Calculations on TiWO5 in Pm (at 5 GPa) with PET-OMat-S (machine-learned potential) yield a V/N of 12 Å^3/atom.